## P63/mmc Ti2AlN(0001) on Pbcn BiVO4(001)
r²SCAN+rVV10 results
remark: this method failed a lab check: work of separation
work of separation: 3.64 J/m²